low-density amorphous InGaZnO₄ (5.53 g/cm³), O atom (bonded to 1 In, 1 Ga and 1 Zn; 3.40 Å from the defect) at interstitial H (charge +1; as a hydroxyl; nearest metals Zn at 2.5 Å, In at 2.6 Å, Zn at 2.6 Å, Ga at 2.7 Å and Zn at 2.9 Å) | r2SCAN meta-GGA (remark: such values missed their lab check; a learned potential made the glass; the structure isn't a minimum in HSE06; includes a lasting rearrangement of the glass) | quadrupole coupling C_Q of ¹⁷O: 5.61 MHz | field-gradient asymmetry η: 0.40